At the RPBE level, the (112) Co₂TiB₄ surface in Immm shows an adsorption energy of H by RPBE of -0.44 eV, an adsorption energy of OH by RPBE of -0.74 eV and an adsorption energy of H less that of OH by RPBE of 0.30 eV.